Calculated properties

When monoclinic Sc₂ZnSiO₆ [P2₁/c, No. 14] (+2.25% shear strain between [100] and [010]) is calculated with DFT (PBEsol), the ⟨dNN⟩ is 1.869 angstrom, the shortest O–neighbor distance in the first coordination shell is 1.763 angstrom and the largest O–ligand distance in the first coordination shell is 1.822 angstrom.
When orthorhombic ordered Hf₀.₂₅Zr₀.₇₅O₂ [Amm2, No. 38] (+3.6% shear strain between [001] and [010]) is calculated with DFT (PBEsol), the ⟨dNN⟩ is 2.068 angstrom, the shortest O–neighbor distance in the first coordination shell is 2.056 angstrom and the largest O–ligand distance in the first coordination shell is 2.601 angstrom.
When monoclinic K₂Na₂H₄SeS₃ [Cm, No. 8] (+4.5% shear strain between [100] and [010]) is calculated with r2SCAN meta-GGA, the ⟨dNN⟩ is 1.854 angstrom, the shortest H–neighbor distance in the first coordination shell is 1.344 angstrom and the largest H–ligand distance in the first coordination shell is 1.468 angstrom.
We ran DFT (PBEsol) on tetragonal Pb₂HfNbO₆ [P4/mmm, No. 123] (+2.25% biaxial strain in the (100) plane, other dimensions held) and found that its ⟨dNN⟩ is 2.221 angstrom, its shortest Hf–neighbor distance in the first coordination shell is 2.037 angstrom and its largest Hf–ligand distance in the first coordination shell is 2.125 angstrom.
When hexagonal indium [P6/mmm, No. 191] is calculated with DFT (PBEsol) (remark: doubtful), the ⟨dNN⟩ is 3.034 angstrom and the mean bond length between the In site and its 6 nearest neighbours is 3.127 angstrom.
When trigonal TaMo₂N₃ [P3̄m1, No. 164] (+1.5% biaxial strain in the (10-10) plane, other dimensions held) is calculated with DFT (PBEsol), the ⟨dNN⟩ is 2.193 angstrom, the shortest Ta–neighbor distance in the first coordination shell is 2.209 angstrom and the largest Ta–ligand distance in the first coordination shell is 2.220 angstrom.
We ran DFT (PBEsol) on SnSi2O6 [C2] (on the lattice of GeSi2O6) and found that its ⟨dNN⟩ is 1.655 angstrom and its mean bond length between the Sn site and its 4 nearest neighbours is 1.935 angstrom.
When cubic RuPb₂TaO₆ [Fm3̄m, No. 225] (-3% biaxial strain in the (111) plane, other dimensions held) is calculated with DFT (PBE), the ⟨dNN⟩ is 2.131 angstrom, the shortest Pb–neighbor distance in the first coordination shell is 2.767 angstrom and the largest Pb–ligand distance in the first coordination shell is 2.841 angstrom.
We ran DFT (PBEsol) on a sheet of GaSb and found that its ⟨dNN⟩ is 2.750 angstrom, its vertical height h between the lowest and highest atoms is 5.793 angstrom, its lattice constant a is 3.450 angstrom and its mean bond length between the Ga site and its 6 nearest neighbours is 2.750 angstrom.
We ran r2SCAN meta-GGA on tetragonal RbAgO [I4/mmm, No. 139] (on the lattice of KAgO) and found that its ⟨dNN⟩ is 2.267 angstrom and its mean bond length between the Rb site and its 4 nearest neighbours is 2.746 angstrom.
When orthorhombic ordered In₀.₅Sc₀.₅N [Pna2₁, No. 33] (+2.4% uniaxial strain along [100], other dimensions held) is calculated with DFT (PBEsol), the ⟨dNN⟩ is 2.122 angstrom, the shortest In–neighbor distance in the first coordination shell is 2.176 angstrom and the largest In–ligand distance in the first coordination shell is 2.193 angstrom.
We ran r2SCAN meta-GGA on orthorhombic ZnSnPSb [Pmm2, No. 25] (on the lattice of ZnSnPAs) and found that its ⟨dNN⟩ is 2.406 angstrom and its mean bond length between the Sb site and its 4 nearest neighbours is 2.598 angstrom.
When trigonal PbSiGe₂ [P3m1, No. 156] (-2.25% uniaxial strain along [0001], other dimensions held) is calculated with r2SCAN meta-GGA, the ⟨dNN⟩ is 2.479 angstrom, the shortest Si–neighbor distance in the first coordination shell is 2.362 angstrom and the largest Si–ligand distance in the first coordination shell is 2.656 angstrom.
When monoclinic WTi [P2₁/m, No. 11] (on the lattice of WMo) is calculated with DFT (PBEsol), the ⟨dNN⟩ is 2.691 angstrom and the mean bond length between the Ti site and its 8 nearest neighbours is 2.733 angstrom.
When HfSi2N4 [Cc] (-3.6% uniaxial strain along [100], other dimensions held) is calculated with DFT (PBE), the ⟨dNN⟩ is 1.753 angstrom, the shortest Si–neighbor distance in the first coordination shell is 1.660 angstrom and the largest Si–ligand distance in the first coordination shell is 1.908 angstrom.
When triclinic ordered Cd₀.₇₅Zn₀.₂₅Se [P1, No. 1] (on the lattice of Cd3ZnS4) is calculated with DFT-LDA (remark: doubtful: the cells may differ in a second way, such as a distortion that only some of them made, so their differences needn't come from the stated change), the ⟨dNN⟩ is 2.412 angstrom and the mean bond length between the Se site and its 4 nearest neighbours is 2.467 angstrom.
We ran r2SCAN meta-GGA on a 2D form of ordered Hf₀.₅Zr₀.₅SnSe₄ (on the lattice of HfZrSn2S8) and found that its ⟨dNN⟩ is 2.642 angstrom, its vertical height h between the lowest and highest atoms is 3.444 angstrom and its mean bond length between the Se site and its 3 nearest neighbours is 2.671 angstrom.
We ran DFT (PBEsol) on tetragonal ordered CuCrP₀.₅As₀.₅ [P4mm, No. 99] (+3.6% shear strain between [110] and [001]) and found that its ⟨dNN⟩ is 2.371 angstrom, its shortest Cu–neighbor distance in the first coordination shell is 2.402 angstrom and its largest Cu–ligand distance in the first coordination shell is 2.986 angstrom.
When cubic VPtSi [F4̄3m, No. 216] (on the lattice of VRuSi) is calculated with DFT (PBEsol), the ⟨dNN⟩ is 2.450 angstrom and the mean bond length between the Pt site and its 8 nearest neighbours is 2.450 angstrom.
When monoclinic Mo₂NbCN₂ [Pm, No. 6] (-3.6% biaxial strain in the (001) plane, other dimensions held) is calculated with DFT (PBEsol), the ⟨dNN⟩ is 1.993 angstrom, the shortest N–neighbor distance in the first coordination shell is 1.951 angstrom and the largest N–ligand distance in the first coordination shell is 2.100 angstrom.
We ran DFT (PBE) on a 2D form of VZrSe₄ (+2.4% biaxial strain in its plane) and found that its ⟨dNN⟩ is 2.590 angstrom, its vertical height h between the lowest and highest atoms is 3.166 angstrom, its shortest V–neighbor distance in the first coordination shell is 2.563 angstrom and its largest V–ligand distance in the first coordination shell is 2.581 angstrom.
When tetragonal SrPbNb₂O₆ [P4/mmm, No. 123] (+3% biaxial strain in the (001) plane, other dimensions held) is calculated with DFT (PBE), the ⟨dNN⟩ is 2.237 angstrom, the shortest Pb–neighbor distance in the first coordination shell is 2.958 angstrom and the largest Pb–ligand distance in the first coordination shell is 2.963 angstrom.
We ran r2SCAN meta-GGA on rhombohedral B₁₃C₂ [R3̄m, No. 166] (+1.5% biaxial strain in the (10-10) plane, other dimensions held) and found that its ⟨dNN⟩ is 1.655 angstrom, its shortest C–neighbor distance in the first coordination shell is 1.445 angstrom and its largest C–ligand distance in the first coordination shell is 1.623 angstrom.
When hexagonal zirconium nitride [P6₃/mmc, No. 194] (on the lattice of TaN) is calculated with r2SCAN meta-GGA, the ⟨dNN⟩ is 2.235 angstrom and the mean bond length between the Zr site and its 6 nearest neighbours is 2.235 angstrom.
When β-Ta [P42/mnm] (+1% biaxial strain in the (001) plane, other dimensions held) is calculated with DFT (PBE), the ⟨dNN⟩ is 2.753 angstrom, the shortest Ta–neighbor distance in the first coordination shell is 2.664 angstrom and the largest Ta–ligand distance in the first coordination shell is 3.401 angstrom.
We ran DFT (PBE) on TeO2Se [P4/mmm] (on the lattice of WO2Se) and found that its ⟨dNN⟩ is 2.059 angstrom and its mean bond length between the Te site and its 4 nearest neighbours is 1.901 angstrom.
We ran DFT (PBE) on a 2D form of ReMoTe₄ and found that its ⟨dNN⟩ is 2.707 angstrom, its vertical height h between the lowest and highest atoms is 4.041 angstrom, its lattice constant a is 3.413 angstrom, its unit-cell edge length b is 6.278 angstrom and its mean bond length between the Re site and its 6 nearest neighbours is 2.724 angstrom.
We ran r2SCAN meta-GGA on a 2D form of gallium(II) sulfide and found that its ⟨dNN⟩ is 2.333 angstrom, its vertical height h between the lowest and highest atoms is 4.585 angstrom, its lattice constant a is 3.588 angstrom and its mean bond length between the S site and its 3 nearest neighbours is 2.333 angstrom.
We ran DFT (PBEsol) on PbTiO2Se [Pmm2] (on the lattice of PbTiO2S) and found that its ⟨dNN⟩ is 2.138 angstrom and its mean bond length between the Se site and its 2 nearest neighbours is 2.499 angstrom.
When monoclinic ordered Ge₀.₂₅Si₀.₇₅ [P2/m, No. 10] (-2.4% biaxial strain in the (100) plane, other dimensions held) is calculated with r2SCAN meta-GGA, the ⟨dNN⟩ is 2.328 angstrom, the shortest Si–neighbor distance in the first coordination shell is 2.320 angstrom and the largest Si–ligand distance in the first coordination shell is 2.359 angstrom.
When tetragonal LiMnVF₆ [P4₂nm, No. 102] (-2.25% biaxial strain in the (110) plane, other dimensions held) is calculated with r2SCAN meta-GGA, the ⟨dNN⟩ is 1.948 angstrom, the shortest Li–neighbor distance in the first coordination shell is 1.932 angstrom and the largest Li–ligand distance in the first coordination shell is 2.041 angstrom.
When trigonal YGa₂N₃ [P3m1, No. 156] (on the lattice of InGa2N3) is calculated with DFT (PBE), the ⟨dNN⟩ is 1.981 angstrom and the mean bond length between the Y site and its 4 nearest neighbours is 2.166 angstrom.